{"formula": "amorphous indium-zinc oxide (1:5 In:Zn)", "case": "O atom (bonded to 1 In and 3 Zn; 2.96 Å from the defect) at an O vacancy holding one H (charge -1; as H on metal; the missing O was bonded to 2 In and 2 Zn; nearest metals Zn at 1.8 Å, Zn at 2.0 Å, In at 2.3 Å, In at 2.7 Å and Zn at 3.4 Å)", "xc": "r2SCAN meta-GGA", "remark": "such values missed their lab check; a learned potential made the glass; it may ionize in a larger cell; metals trap two of the electrons, and in HSE06 such forms are almost never as stable as charge +1", "¹⁷O quadrupolar coupling constant C_Q [MHz]": -3.11, "quadrupolar asymmetry parameter ηQ": 0.69}
{"formula": "gas-phase ion-pair formation e⁻ + TiCl3(hfac) → TiCl2(hfac)⁺ + Cl⁻ + e⁻", "case": "hfac: hexafluoroacetylacetonato", "xc": "B2GP-PLYP-D3(BJ)//ωB97X-D3(BJ)", "remark": "not checked against measurements", "thermochemical onset at 0 K [eV]": 7.38}
{"formula": "the reaction CH3OH* → CH3* + OH* on Ru(0001) precovered with 5.9 CO per nm²", "case": "1.02 nm² cell", "xc": "harmonic transition-state theory on rev-vdW-DF2", "remark": "this method missed its lab check on clean surfaces' barriers", "log10(k1/s⁻¹), forward step, T = 200 °C": -4.3, "log10(k1/s⁻¹), forward step, T = 300 °C": -1.1, "log10(k1/s⁻¹), forward step, T = 400 °C": 1.1, "log10 of the site-normalized backward rate constant in s⁻¹ at unit coverages, 300 °C": -8.8, "log10 γ (reaction probability per gas-phase collision with the surface, no blocking by the layer, 300 °C)": -9.2}
{"formula": "AlN(0001) surface with three F atoms per four surface Al atoms", "case": "C atom (bonded to 3 H and N; C-N 1.50 Å) of intact adsorbed HNMe2, coverage 1.00 per nm²", "xc": "r2SCAN ΔSCF on r2SCAN+rVV10 geometries", "remark": "not checked against measurements; the slab has an unscreened polarization field; a bond of the surface opens", "core-level C 1s binding-energy shift relative to C bonded to 3 H and N in gaseous HNMe2 [eV]": -0.36, "initial-state part of the C 1s shift (relative to C bonded to 3 H and N in gaseous HNMe2) [eV]": 0.86, "final-state (screening) part of the C 1s shift (relative to C bonded to 3 H and N in gaseous HNMe2) [eV]": -1.22}
{"formula": "ZrCpCl3 adsorbed on Si-terminated ZrSi2(021) (axes c < a < b)", "xc": "detailed balance with unit sticking on r2SCAN+rVV10//rev-vdW-DF2", "remark": "the same calculation in rev-vdW-DF2 missed its lab check on binding energies", "log10 of the desorption rate constant in s⁻¹ at 200 °C": 2.6, "log10 of the desorption rate constant in s⁻¹ at 300 °C": 5.3, "log10 of the desorption rate constant in s⁻¹ at 400 °C": 7.1}
{"formula": "AlH(CH₃)/Al-terminated Al₃Ti(110) with an Cl precoverage of 10.0 nm⁻²", "case": "1.4 nm² cell", "xc": "optB88-vdW//rev-vdW-DF2", "remark": "the same calculation in rev-vdW-DF2 missed its lab check on clean surfaces; the surface itself rearranges; the layer rearranges into a lower form than its reference; an adsorbed state may be short-lived; may include a further rebuilding of the surface; it binds differently on the clean surface", "ΔE_ads relative to the clean surface (positive = weaker adsorption) [eV]": 0.20}
{"formula": "bare Cu(100) substrate", "case": "ordered monolayer of the amine C6H7N (R-NH2 → RNH2*, R = phenyl), 3.94 molecules per nm², 2 per cell", "xc": "BEEF-vdW on rev-vdW-DF2 geometries", "remark": "this kind of calculation missed its lab check; such changes were mostly too negative; not every molecule is bonded to the surface", "work function shift ΔΦ on coating [eV]": -1.06}
{"formula": "surface reaction CHCHCHCHCCH(ads) + O(ads) → CHCCHCHCCH(ads) + OH(ads) on W(110)", "xc": "r2SCAN+rVV10//rev-vdW-DF2", "remark": "the same calculation in rev-vdW-DF2 missed its lab check", "transition-state energy relative to the separately adsorbed reactants [eV]": 1.85}
{"formula": "bare GaN(101̄0) surface", "case": "reaction AsH3(g) → AsH2* + H* (dissociative adsorption; AsH2 goes to the Ga atom and H to the N atom) at two top atoms that face each other across a trough (bare Ga and bare N), 1.32 nm² cell", "xc": "ωB97M-V//r2SCAN+rVV10", "remark": "r2SCAN+rVV10 missed its lab check on barriers", "forward reaction barrier from the adsorbed state [eV]": 0.35, "ΔETS with reactants at infinite separation as reference [eV]": -0.51, "reverse activation energy [eV]": 1.53}
{"formula": "the transition state of the gas-phase ligand exchange SnCl2 + SiH(CH3)3 → SnHCl + SiCl(CH3)3", "case": "singlet path", "xc": "ωB97X-D3(BJ)", "distance between the Sn and Cl atoms of the bond being broken [Å]": 2.53, "bond order (Mayer) of the Sn–Cl bond undergoing cleavage": 0.57, "distance between the Si and H atoms of the bond being broken [Å]": 1.78, "bond order (Mayer) of the Si–H bond undergoing cleavage": 0.39, "interatomic distance R(Sn-H) of the incipient bond [Å]": 1.85, "Mayer bond order (MBO) of the Sn–H bond being formed": 0.53}
{"formula": "OH-terminated α-cristobalite SiO₂(101) with 4.9 OH nm⁻² as single silanols", "case": "reaction O-B(NMe2)2* + H2O → O-B(NMe2)(OH)* + HNMe2 (co-reactant's ligand exchange; following O-H* + B(NMe2)3 → O-B(NMe2)2* + HNMe2; the grafted B is bonded to one O of the surface), 1.63 nm² cell", "xc": "HSE06-D3(BJ)//r2SCAN+rVV10", "calculated initial band gap Eg of the thin slab with its surface states [eV]": 5.40, "E_HOMO (slab, vs. vacuum, before reaction) [eV]": -6.25, "pre-reaction slab LUMO (vs. vacuum) [eV]": -0.85, "calculated band gap Eg of the thin slab with surface states at the transition-state geometry [eV]": 5.63, "calculated energy gap of the reacted thin slab including surface states once any gaseous product has left [eV]": 5.73, "slab HOMO energy vs. vacuum after reaction (any gas-phase product removed) [eV]": -6.66}
{"formula": "NH₂* on hfac-precovered Ir(111) (1.9 hfac/nm²)", "case": "1.61 nm² cell, hfac: hexafluoroacetylacetonate", "xc": "RPBE//rev-vdW-DF2", "remark": "the same calculation in rev-vdW-DF2 missed its lab check on clean surfaces; the layer rearranges into a higher form than its reference, and a lower one may exist; the clean surface's cell may differ in width", "ΔE_ads relative to the clean surface (positive = weaker adsorption) [eV]": 0.33}
{"formula": "monoclinic HfO2", "sg": "P21/c", "case": "Ta on Hf's site next to Y on Hf's site, charge +1, spin 1/2, about C1 symmetry, nucleus: Y with 7 O at 2.16 to 2.37 Å, part of the defect, 2.37 Å from the atom with the most spin", "xc": "r2SCAN on HSE06 geometries", "local spin population from Voronoi analysis [electrons]": -0.004}
{"formula": "bare GaP(110) surface", "case": "neutral O atom on P's site, 1.25 nm² cell", "xc": "HSE06-D3(BJ)//r2SCAN+rVV10", "remark": "r2SCAN+rVV10 missed its lab check", "E_seg(6→surface), negative = favourable [eV]": -1.35, "E_seg (layer 6 → layer 2), negative if favorable [eV]": -0.39}
{"formula": "intralayer Fe interstitial in free-standing monolayer 1T-PtSe₂", "xc": "rev-vdW-DF2", "most stable charge state for EF at midgap [e]": 0.00}
{"formula": "bare, unpassivated (100) TiN", "case": "C atom (in CH3; bonded to 3 H, and to Ti of the surface) of the adsorbed product of the step GaMe3 → GaMe2* + Me*, coverage 0.86 per nm²", "xc": "PBEsol ΔSCF on r2SCAN+rVV10 geometries", "remark": "its lab check passed, but had no case like this; the program warned about the relaxation's electronic state; the product may have lower forms", "EB(C 1s) (EF = 0, calibrated to one experimental line) [eV]": 283.07}